Simulation summary

Within GGA-PBE, Pb substituting for Ti in a sheet of TiCl3 (12.5% Pb) is found to have an average DOS within approximately ±0.4 eV of the Fermi level of 0.581 states/eV per atom, a spin polarization near the Fermi level of 94.04 %, a total magnetic moment per cell of 6 μ_B and a largest local magnetic moment (spin contribution) of 0.724 μ_B.
Within GFN1-xTB (tight binding), a neutral vacant Se site (next to 3 Nb) in hexagonal NbWSe₄ (space group P6̄m2) (periodic cell with 24 atoms) is found to have an average DOS within approximately ±0.4 eV of the Fermi level of 0.600 states/eV per atom.